RbMgTiF6 [Imma] was studied in r2SCAN+U, where its net moment equals 0.11 μB per atom.
Within DFT (r2SCAN), BaAuZn2P [I4mm] is found to have a plasma frequency of 4.12 eV, a rms Fermi velocity of 7.56 ×10⁵ m/s, a resistivity times mean free path of 22.9 ×10⁻¹⁶ Ω m², a lowest plasma frequency of 1.87 eV, a highest plasma frequency of 4.87 eV and a resistivity times mean free path along best axis of 16.5 ×10⁻¹⁶ Ω m².
InCrSeF2 [P4/mmm] was studied in DFT (r2SCAN), where its absorption of a small sphere in water (400 to 700 nm) equals 37 μm²/μm³ and its absorption of a small sphere in water (700 to 1350 nm) equals 9.0 μm²/μm³.
K2Li2USe4 [C2/m] was studied in r2SCAN+rVV10, where its band centre from the valence band top (filled shells, Se 4p) equals -2.56 eV.
HfTi4Mn5 [P4/mmm] was studied in DFT (r2SCAN), where its absorption of a small sphere in water (400 to 700 nm) equals 14 μm²/μm³ and its absorption of a small sphere in water (700 to 1350 nm) equals 7.1 μm²/μm³.
Within DFT (r2SCAN), NiPd6Au2 [C2/m] is found to have a states at the Fermi level per eV per atom of its element (Ni 3d) of 0.52, a states at the Fermi level per eV per atom of its element (Pd 4d) of 0.80 and a states at the Fermi level per eV per atom of its element (Au 5d) of 0.16.
Within DFT (r2SCAN), Hf2FeGa3 [P63/mmc] is found to have a sizes of spin moments (with spin-orbit coupling, Fe) of 2.48 μB.
YTaB4 [P6/mmm] was studied in DFT (r2SCAN), where its energy of formation equals -0.79 eV per atom.
Within DFT (r2SCAN), painite (CaAl9ZrO15(BO3)) is found to have a shear modulus of 130 GPa, a Young's modulus of 326 GPa, a Poisson ratio of 0.25, a density of 4.01 g/cm³, a hydrostatic bulk modulus of 218 GPa and a universal anisotropy index of 0.07. Experiment gives it a density of 4 g/cm³ (painite, single crystal).
Within r2SCAN+U, KNiPO4 [Pna21] is found to have an elastic constant (C44) of 41.8 GPa, an elastic constant (C55) of 25.2 GPa and an elastic constant (C66) of 31.9 GPa.
Within r2SCAN+U, Ca3Mo2O7 [Cc] is found to have a net moment of 0.00 μB per atom.
Tl2CrS3 [C2/c] was studied in r2SCAN+rVV10 shifted to the HSE06 gap, where its refractive index at long wavelengths equals 3.33, its electronic permittivity equals 11.1, its refractive index at 589 nm equals 3.33, its birefringence at long wavelengths equals 0.441, its birefringence at 589 nm equals 0.559 and its onset of direct absorption at 1 per μm equals 0.98 eV.
C15H14Cl2 [P-1] was studied in r2SCAN+SOC, where its valence spin splitting equals 0.00 meV, its valence spin splitting coefficient α equals 0.00 eV Å, its conduction spin splitting equals 0.00 meV and its conduction spin splitting coefficient α equals 0.00 eV Å.
CrGeWO6 [P42nm] was studied in r2SCAN+U, where its mean Bader charge (Cr) equals 1.93 e, its mean Bader charge (Ge) equals 2.56 e, its mean Bader charge (W) equals 2.93 e and its mean Bader charge (O) equals -1.24 e.
Within r2SCAN+SOC, ScVCu4Al2 [P4/mmm] is found to have an orbital moments (spins along c, V) of -0.028 μB, an orbital moments (spins along c, Cu) of 0.002 μB, an orbital moments (spins along b, V) of -0.022 μB and an orbital moments (spins along b, Cu) of 0.003 μB.
Within DFT (r2SCAN), SrMg4Sn3 [P4/mmm] is found to have an interband ε2 (3 eV) of 26 and an interband ε2 (5 eV) of 4.2.
Within r2SCAN+rVV10, C8H8N2O2S4Zn [P-1] is found to have an electrons per atom (filled shells, N 2p) of 2.7, a band centre from the valence band top (filled shells, N 2p) of -7.36 eV, an electrons per atom (filled shells, H 1s) of 0.6, a band centre from the valence band top (filled shells, H 1s) of -5.70 eV, an electrons per atom (filled shells, Zn 3d) of 10 and a band centre from the valence band top (filled shells, Zn 3d) of -5.75 eV.
Mn3Ir5 [Cmmm] was studied in DFT (r2SCAN), where its elastic constant (C44) equals 200 GPa, its elastic constant (C55) equals 193 GPa and its elastic constant (C66) equals 196 GPa.
KNaCuP2O7 [P21/c] was studied in r2SCAN+U, where its mean Bader basin volume (K) equals 19.7 Å³, its mean Bader basin volume (Na) equals 8.6 Å³, its mean Bader basin volume (Cu) equals 11.0 Å³, its mean Bader basin volume (P) equals 2.9 Å³ and its mean Bader basin volume (O) equals 16.8 Å³.
BaCu2In [R-3m] was studied in DFT (r2SCAN), where its mean Bader basin volume (Ba) equals 31.5 Å³, its mean Bader basin volume (Cu) equals 20.2 Å³ and its mean Bader basin volume (In) equals 28.7 Å³.
Within DFT (r2SCAN), Sr3Ge4Si2 [C2/m] is found to have a width of hyperbolic range of 0.00 eV and a mean interband ε2 from 800 to 2500 nm of 29.
Within r2SCAN+rVV10, RbNpI2Br6 [P-1] is found to have a field gradient Vzz (Rb) of -2.98 ×10²¹ V/m², a field gradient's asymmetry (Rb) of 0.41, a quadrupole coupling size (Rb) of 9.63 MHz, a highest NQR line (Rb) of 4.95 MHz, a field gradient Vzz (I) of 129 ×10²¹ V/m² and a field gradient's asymmetry (I) of 0.07.
Within DFT (r2SCAN), YTaIr [Imma] is found to have a mean interband ε2 from 800 to 2500 nm of 32.
Mo3PtN [Pm-3m] was studied in DFT (r2SCAN), where its wavelength (dip in reflectance) equals 610 nm and its reflectance (dip in reflectance) equals 53 %.